Simulation summary

Q: What does DFT-PBE give for the (10-10) facet of Al-Cu compound AlCu (space group R-3m, No. 166) (4.8 Å film)?
A: The E_vac − EF is 4.4 eV.

Q: What does DFT-PBE give for Nb2AsP(010) surface (space group Pc, No. 7) (9.6 Å film)?
A: The E_vac − EF is 4.0 eV.

Q: What does DFT-r2SCAN give for Mo_{S}^{×} in a sheet of molybdenum sulfide (MoS2) (36-atom cell) (remark: doubtful)?
A: The IP is 5.0 eV.

Task: estimate the DFT-PBEsol result for FeB-type TiSi (space group Pnma, No. 62).
Answer: volume per atom 15 Å³/atom

Q: What does DFT-PBE give for Hg3ZnCd2Mg2Te8 (space group Cm, No. 8)?
A: The me* is 0.04 mₑ.

Task: estimate the PET-MAD-S 1.6 (machine-learned potential) result for vanadium titanium silicide (VTiSi4) (space group C2/m, No. 12).
Answer: Voigt–Reuss–Hill shear modulus 99.03 GPa, polycrystalline Young's modulus (Hill) 241.8 GPa and ω_max(Γ) of the simulation cell 476.4 1/cm

Q: What does DFT-r2SCAN give for Ta2As3P(010) surface (space group Cm, No. 8) (5.0 Å film)?
A: The E_vac − EF is 4.5 eV.

Q: What does DFT-PBE give for the (110) facet of lead germanide (PbGe) (space group F-43m, No. 216) (9.1 Å film)?
A: The E_vac − EF is 4.3 eV.

Q: What does DFT-r2SCAN give for the (001) surface of Co3Ni2 (space group C2/m) (11.6 Å film)?
A: The density of states within about 0.2 eV of the Fermi energy is 0.885 states/eV per atom, the spin polarisation in the vicinity of the Fermi level is -72.50 % and the largest on-site spin moment is 1.981 μB.

Task: estimate the PBEsol+D3(BJ)-ATM result for a sheet of TlGaTeS (space group R3m) (4 layers).
Answer: cleavage energy Ecl 0.5 J/m²

Task: estimate the PET-MAD-S 1.6+D3(BJ) (machine-learned potential) result for VScCaSrO6 (space group I-4, No. 82) (remark: doubtful: the cell and its end members may not have kept one structure).
Answer: excess enthalpy over a mechanical mixture of I4/m Sr2ScVO6 and I4/m Ca2ScVO6 4.872 meV/atom

Q: What does SevenNet-l3i5 (machine-learned potential) give for W_{Ta} (next to 6 C) in MoTaCN (space group P3m1, No. 156) (1 in 8)?
A: The substitutional energy is 0.4 eV.

Q: What does optB88-vdW give for Vac_{Te}^{×} (site 1 of 8) in tungsten molybdenum telluride (W3MoTe8) (space group Pm, No. 6) (24-atom cell)?
A: The density of states within about 0.4 eV of the Fermi energy is 0.358 states/eV per atom.

Q: What does DFT (LDA) give for a sheet of HfSTe (space group P3m1) (4 layers) (remark: doubtful)?
A: The E_vac − EF is 4.9 eV.

Q: What does PBE+D3(BJ) give for Br_{Se} (site 5 of 5) in Nb4S3Se5 (space group P3m1, No. 156) (1 in 15) (remark: doubtful)?
A: The density of states within about 0.4 eV of the Fermi energy is 0.683 states/eV per atom.

Task: estimate the PBE+D3(BJ) result for a sheet of InSb3Te6 (space group Cm) (2 layers) (remark: doubtful).
Answer: electron affinity 4.7 eV

Q: What does r2SCAN+D3(BJ) give for WMoSeS3 (space group P3m1)?
A: The bulk modulus K is 59 GPa.

Task: estimate the DFT (LDA) result for RhNi4 (space group Immm).
Answer: density of states within about 0.4 eV of the Fermi energy 1.642 states/eV per atom, spin polarisation in the vicinity of the Fermi level -34.04 % and largest on-site spin moment 0.651 μB

Task: estimate the SevenNet-l3i5+D3(BJ) (machine-learned potential) result for the (11-20) surface of CdInAlO4 (space group R3m) (8.4 Å film).
Answer: specific surface energy 1.1 J/m²

Task: estimate the MACE-MPA-0 (machine-learned potential) result for a neutral Zn-on-Mg antisite in MgZnO2 (space group Pmn21) (32-atom cell, from the pure elements).
Answer: defect formation enthalpy ΔHf 2.4 eV

Task: estimate the DFT (LDA) result for a nanosheet of lithium carbide (LiC12) (space group P6/mmm, No. 191) (2 layers).
Answer: E_vac − EF 3.6 eV

Task: estimate the DFT-r2SCAN result for a nanosheet of HfSeTe (space group P3m1, No. 156) (3 layers).
Answer: E_vac − EF 4.8 eV

Task: estimate the AM05 result for Hf_{Ti} in fcc Ti (1 in 27).
Answer: density of states within about 0.4 eV of the Fermi energy 1.700 states/eV per atom

Task: estimate the PBE+D3(BJ) result for a sheet of Ga2TeSe (space group P3m1) (3 layers) (remark: doubtful).
Answer: electron affinity 4.8 eV